| crystal | space group | case | functional | result |
|---|---|---|---|---|
| yttrium tantalum germanide YTaGe | P4/nmm, No. 129 | (001)-oriented surface | LDA | specific surface energy 1.03 J m-2 |
| barium zinc oxide | P3_121, No. 152 | - | r2SCAN | elongation of the equilibrium morphology 1; degree of flatness of the equilibrium particle shape 1.16; percentage of total facet area from the dominant form in the equilibrium morphology 22 %; mean specific surface energy of the Wulff polyhedron 0.91 J m-2; formation energy at a particle size of 5 nm -2.144 eV/atom; equilibrium morphology sphericity 0.97 |